DFT results

r2SCAN ΔSCF gives an O atom (of a hydroxyl; neighbours In at 2.08 Å (which has 6 O), In at 2.18 Å (5 O); H at 0.995 Å; 1.0 Å from the defect) at interstitial H (charge -1; as a hydroxyl; nearest metals In at 2.5 Å, Ga at 2.5 Å, In at 2.6 Å, In at 2.6 Å and In at 2.9 Å) in a-In-Ga-O (cation ratio In:Ga = 2:1) (remark: a learned potential made the glass; it may ionize in a larger cell; metals trap two of the electrons, and in HSE06 such forms are almost never as stable as charge +1; includes a lasting rearrangement of the glass; without the cell's charged background, about 0.2 eV higher per unit of positive charge) a core-level O 1s binding-energy shift (relative to its element's mean in the defect-free film) of 0.42 eV.
r2SCAN gives interstitial O in amorphous In-Ga-Zn oxide (In:Ga:Zn = 2:1:1) (charge -2, as an oxide ion, with O bonded to Zn at 2.11 Å, In at 2.12 Å, In at 2.14 Å, In at 2.21 Å) (remark: a learned potential made the glass) a highest harmonic wavenumber of the defect's atoms, with the host held of 546 cm-1 and a Bader charge of that O of -1.29 e.
rev-vdW-DF2 predicts that CCHCHCHC adsorbed on the Ru(0001) surface has a net Bader charge on the adsorbate of -0.97 e, a work function change on adsorption (one adsorbate per 1.02 nm²) of -0.60 eV and a highest harmonic wavenumber of the adsorbate of 3062 cm-1.
r2SCAN+rVV10 predicts that pseudomorphic Ir on Cu(111) (1 monolayer) has a work function of 5.84 eV, a shortest distance from the first layer to substrate Cu of 2.64 Å, a Bader charge per atom of the first layer of -0.17 e, a magnitude of the top layer's Hirshfeld spin moment per atom of 0.00 μB and a top layer's d-band centre relative to the Fermi level of -2.49 eV.
PBEsol ΔSCF on HSE06 geometries predicts that an In atom (bonded to 3 As at 2.57 to 2.58 Å; 3.1 Å from the defect's centre; 3.7 Å into the In0.5Ga0.5As from the interface) at an As vacancy (charge +1; 1.9 Å into the In0.5Ga0.5As from the interface) in a stack of Al2O3 on cation-terminated In0.5Ga0.5As(001) (remark: atoms' shifts narrowly missed their lab check; one small model of the interface; the alloy is an ordered stand-in) has a final-state (screening) part of the In 3d shift (relative to the mean line inside the In0.5Ga0.5As without the defect) of -0.01 eV.
ωB97M-V//ωB97X-D3(BJ) gives the gas-phase dissociation GaCl2(SMe)⁺ → GaCl(SMe)⁺ + Cl (remark: not checked against measurements) a dissociation energy at 0 K of 2.20 eV.
PBEsol predicts that the Si adatom on Si-terminated CsCl-type OsSi(111) (ideal cut, lowest-energy termination) (remark: not checked against measurements; this ideal face wouldn't be stable in equilibrium) has an effective formation energy (against the bulk, stoichiometric crystal at 300 °C) of 0.16 eV.
LDA on r2SCAN geometries predicts that slip by 1/3[11-20] on (0001) in Ga2O3 (R-3c) (between atomic planes 0.59 Å apart) (remark: not checked against measurements) has a unstable stacking fault energy (relaxed only along the normal) of 2803 mJ/m².